rev-vdW-DF2 gives CH3CH(CH3)OH adsorbed on Rh(111) precovered with 1.9 (EtCp) per nm² (1.57 nm² cell) a maximum C–C bond distance in the adsorbate of 1.52 angstrom and a d(C–O) in the adsorbate of 1.45 angstrom.